First-principles data

A neutral tin-on-germanium antisite (Sn_{Ge}) (site 2 of 5) in Ge5 Sn1 in P3m1 (Ge-rich environment, 24 atoms per supercell) was studied in MACE-MPA-0 (machine-learned potential), where its E_form equals 0.0 eV.

V1 W3 in Cmmm was studied in r²SCAN+SOC (remark: doubtful: it includes the strain energy of another functional's geometry), where its enthalpy of formation equals -0.1 eV atom⁻¹.

A neutral missing gallium atom (V_{Ga}) in Al1 Ga1 N2 in R-3m (28-atom simulation cell) was studied in LDA (remark: doubtful: the moment doesn't fit the electron count, so bands are partly filled on this k-mesh), where its total spin moment per cell equals 0.611 μB and its maximum atom-resolved spin moment equals 0.054 μB.

A freestanding sheet of CdI2-type hafnium diselenide (4-layer) was studied in HSE06@PBE, where its E_vac − E_VBM equals 5.9 eV.

CdSeO4 in Cmcm was studied in HSE06, where its calculated band gap equals 3.6 eV.

Within PBEsol, a neutral missing niobium atom (V_{Nb}) (site 1 of 2) in N4 Nb3 Ta1 in P-6m2 (32-atom simulation cell) is found to have a mean outward displacement of first-shell atoms from the defect site of 0.082 angstrom and a largest atomic shift in the host crystal of 0.146 angstrom.

The (100) facet of As1 In3 P1 Sb1 in Imm2 (t_film = 8.9 Å) was studied in PBEsol, where its calculated band gap equals 0.6 eV.

Within PBE+D4, a neutral aluminum-on-indium antisite (Al_{In}) (7-fold site) in Al1 Ga1 In2 O6 in Cm (30-atom cell, μi = μi(pure element)) (remark: doubtful: it includes the strain energy of another functional's geometry) is found to have an E_form of -3.4 eV.

Within LDA, an aluminum-for-germanium substitution (Al_{Ge}) (site 2 of 2) in germanium nitride in P31c (1 of 12 replaced) (remark: doubtful: it includes the strain energy of another functional's geometry) is found to have a substitution energy E_sub of -1.0 eV.

Within revPBE, the (010) facet of Al1 Ga2 N3 in Imm2 (t_film = 19.1 Å) (remark: doubtful: it includes the strain energy of another functional's geometry) is found to have a specific surface energy of 1.7 J m⁻².

The (11-20) facet of Pt1 Se1 Te1 in P3m1 (t_film = 3.9 Å) was studied in MACE-MPA-0 (machine-learned potential), where its specific surface energy equals 0.4 J m⁻².

Ge3 La1 Rh1 in I4mm was studied in PET-OMat-S (machine-learned potential), where its atomic volume equals 20 A^3/atom.